Calculated properties

| formula | symmetry | case | theory | remark | result |
|---|---|---|---|---|---|
| bare Cu(111) surface | - | O atom (in CO; bonded to C) of the adsorbed product of the step Mo(CO)6 → Mo(CO)5* + CO*, coverage = 1.14/nm2 | RPBE ΔSCF on r2SCAN+rVV10 geometries | not checked against measurements; the product may have lower forms | chemical shift ΔEb of the O 1s photoelectron line against C-bonded O in Mo hexacarbonyl vapour, on adding the substrate's work function before adsorption -3.64 eV |
| In₂O₃ in the amorphous state | - | O atom (neighbours In at 2.10 Å (which has 4 O), In at 2.12 Å (5 O), In at 2.21 Å (5 O); 2.67 Å from the defect) at an O vacancy holding one H (charge +1; as H on metal; the missing O was bonded to 3 In; nearest metals In at 2.2 Å, In at 2.2 Å, In at 2.3 Å, In at 3.8 Å and In at 3.8 Å) | HSE06 ΔSCF on r2SCAN geometries | not checked against measurements; a learned potential made the glass; without the cell's charged background, about 0.2 eV higher per unit of positive charge | ΔBE(O 1s) relative to the O mean in the defect-free film 0.00 eV |
| amorphous In-Ga-O with In:Ga = 3:1 | - | O atom (neighbours Ga at 1.83 Å (which has 4 O), In at 2.12 Å (5 O), In at 2.14 Å (6 O); 3.62 Å from the defect) at an O vacancy (charge 0; the missing O was bonded to 2 In and 1 Ga; nearest metals Ga at 1.6 Å, In at 2.0 Å, In at 2.6 Å, In at 2.9 Å and In at 3.7 Å) | r2SCAN ΔSCF | not checked against measurements; a learned potential made the glass | ΔBE(O 1s) relative to the O mean in the defect-free film -0.04 eV |
| HfO2/SiO2 on Si(001) | - | O atom (bonded to 2 Si at 1.59 to 1.67 Å with an angle of 139°; 3.5 Å from the defect's centre; 0.8 Å into the amorphous SiO2 from the Si/SiO2 interface at the channel's lower face) at a Si dangling bond (backed by three Si) (charge -1; 0.4 Å into the Si from the Si/SiO2 interface at the channel's lower face) in a stack | HSE06 ΔSCF | atoms' shifts narrowly missed their lab check; one small model of the interface | change in the same atom's O 1s binding energy on introducing the defect -0.50 eV |
| SiO₂-covered Si(001) | - | O atom (bonded to 2 Si at 1.63 Å with an angle of 128°; 3.4 Å from the defect's centre; 4.7 Å into the amorphous SiO2 from the interface) at a Si dangling bond (backed by three O) (charge 0; spin moment 1 μB; 3.1 Å into the amorphous SiO2 from the interface) in a stack | PBEsol ΔSCF on HSE06 geometries | atoms' shifts narrowly missed their lab check; one small model of the interface; the mean of any spin-split line | change in the same atom's O 1s binding energy on introducing the defect 0.00 eV |
| hexagonal lanthanum oxide | P3̄m1, no. 164 | O vacancy defect (VO), charge 0, on the O site with 6 La at 2.73 Å, atom: O with 4 La at 2.34 to 2.44 Å, 5.1 Å from the defect | PBEsol ΔSCF on r2SCAN geometries | such values missed their lab check | oxygen 1s core-electron binding energy minus its value at the same site in the defect-free lattice 0.04 eV; ΔEB(O 1s) relative to the perfect-crystal O site average 0.17 eV |
| diamond cubic silicon | Fd3̄m, no. 227 | C-O pair (C_Si–Oᵢ), charge 0, atom: O with 2 Si at 1.61 to 1.63 Å, part of the defect | PBEsol ΔSCF on r2SCAN geometries | such values missed their lab check; one k-point can split like atoms by about 0.3 eV | O 1s XPS chemical shift vs. interstitial O (q = 0) 0.16 eV |
| a-InGaZnO₄ functionalized with OH at 6.9 groups/nm² | - | O atom (in CO; bonded to C, and to Zn of the surface) of reacted CO (turned into CHO2 (with OH from the slab, on In and Zn)), coverage = 0.86/nm2 | PBEsol ΔSCF on r2SCAN+rVV10 geometries | not checked against measurements; one small patch, and a learned potential made the glass; the surface is metastable, as it has a lower form; other products may be lower | O 1s BE shift (reference: O attached to C in CO vapor) -5.50 eV |
| Ir(111), with a quarter layer of O in fcc hollows (2×2) | - | O atom (in C6H15O3Si; bonded to C and Si, and to Ir of the surface) of reacted Si(OEt)4 (split into C6H15O3Si (on Ir and O) and C2H5O (on Ir)), coverage 0.98 per nm² | r2SCAN ΔSCF on r2SCAN+rVV10 geometries | not checked against measurements; other products may be lower | core-level O 1s binding-energy shift (relative to O bonded to C and Si in gaseous Si(OEt)4, after adding the adsorbate-free surface's work function) 0.00 eV; initial-state part of the O 1s shift (relative to O bonded to C and Si in gaseous Si(OEt)4, after adding the adsorbate-free surface's work function) 2.63 eV; final-state (screening) part of the O 1s shift (relative to O bonded to C and Si in gaseous Si(OEt)4, after adding the adsorbate-free surface's work function) -2.63 eV |
| orthorhombic Hf0.5Zr0.5O2 between W(001) electrodes with 6.0 more O per nm² | - | O atom (bonded to 1 Al at 1.80 Å, 1 W at 2.01 Å and 1 Zr at 2.20 Å; bonded to the added Al; 1.9 Å into the orthorhombic Hf0.5Zr0.5O2 from the electrode's outer plane that the polarization points towards) at Al on Zr's site (3.1 Å into the orthorhombic Hf0.5Zr0.5O2 from the electrode's outer plane that the polarization points towards) in a stack | r2SCAN ΔSCF | atoms' shifts narrowly missed their lab check; one small model of the interface; the stack has a lower, rebuilt form; the shift's zero is unsure by a few tenths of an eV | core-level O 1s binding-energy shift (relative to the mean line 3 to 5.5 Å from the metal in the orthorhombic Hf0.5Zr0.5O2 without the defect) -0.50 eV |
| amorphous InGaZnO_x (In/Ga/Zn molar ratio 2/1/2) | - | O atom (neighbours Ga at 1.83 Å (which has 4 O), Ga at 1.86 Å (5 O), Zn at 2.11 Å (5 O); 3.39 Å from the defect) at an O vacancy (charge 0; the missing O was bonded to 2 In and 2 Zn; nearest metals In at 2.0 Å, In at 2.2 Å, Zn at 2.6 Å, Zn at 3.1 Å and In at 3.7 Å) | r2SCAN ΔSCF | not checked against measurements; a learned potential made the glass; it may ionize in a larger cell | ΔBE(O 1s) relative to the O mean in the defect-free film -0.13 eV |
| amorphous InGaZnO_x (In/Ga/Zn molar ratio 1/1/4) | - | O atom (neighbours Zn at 1.99 Å (which has 3 O), Zn at 2.00 Å (4 O), Zn at 2.03 Å (4 O), In at 2.10 Å (5 O); 3.02 Å from the defect) at interstitial H (charge -1; as H on metal; nearest metals Zn at 1.7 Å, Zn at 1.7 Å, In at 2.8 Å, Ga at 3.0 Å and Zn at 3.4 Å) | r2SCAN ΔSCF | not checked against measurements; a learned potential made the glass; usually not the lowest form at this charge; without the cell's charged background, about 0.2 eV higher per unit of positive charge | ΔBE(O 1s) relative to the O mean in the defect-free film -0.03 eV |
| model 2 of an amorphous SiO₂ film on amorphous InGaZnO₄ | - | O atom (bonded to 1 Si at 1.63 Å, 1 Zn at 1.91 Å and 1 In at 2.18 Å; 0.9 Å into the amorphous InGaZnO4 from the interface) in a stack | PBEsol ΔSCF on HSE06 geometries | atoms' shifts narrowly missed their lab check; one small model of the interface | O 1s binding energy shift relative to the average inside the amorphous InGaZnO₄ 1.06 eV; initial-state ΔBE(O 1s) vs. mean line in the a-InGaZnO₄ interior 0.31 eV; final-state (relaxation) component of the O 1s chemical shift referenced to the mean peak position inside the amorphous InGaZnO₄ 0.75 eV |
| α-cristobalite SiO₂(101) slab with 4.9 Si-bound CH₃ per nm² of surface | - | O atom (in N2O; bonded to N, and to Si of the surface) of reacted N2O (turned into CH3N2O (with CH3 from the slab, on Si)), coverage = 0.61/nm2 | r2SCAN ΔSCF on r2SCAN+rVV10 geometries | not checked against measurements; other products may be lower | O 1s BE shift (reference: O attached to N in N₂O vapor) -4.85 eV; initial-state part of BE(O 1s) − BE(1s of N-bonded O in N₂O gas) -2.29 eV; screening term in ΔEB(O 1s) relative to N-bound O in N₂O(g) -2.56 eV |
| amorphous InGaZnO_x (In/Ga/Zn molar ratio 3/2/1) | - | O atom (neighbours Ga at 1.83 Å (which has 4 O), In at 2.05 Å (5 O), In at 2.14 Å (6 O)), non-defective cell, melt-quench realization 1 | LAK ΔSCF on r2SCAN geometries | not checked against measurements; a learned potential made the glass | ΔBE(O 1s) relative to the O mean in the defect-free film 0.11 eV |
| amorphous InGaZnO_x (In/Ga/Zn molar ratio 10/1/1) | - | O atom (neighbours In at 2.09 Å (which has 5 O), In at 2.13 Å (4 O), Zn at 2.17 Å (4 O), In at 2.39 Å (5 O); 1.39 Å from the defect) at an O vacancy (charge +2; the missing O was bonded to 4 In; nearest metals In at 2.1 Å, In at 2.4 Å, In at 2.6 Å, In at 2.6 Å and Zn at 3.4 Å) | r2SCAN ΔSCF | not checked against measurements; a learned potential made the glass; without the cell's charged background, about 0.2 eV higher per unit of positive charge | ΔBE(O 1s) relative to the O mean in the defect-free film 1.12 eV |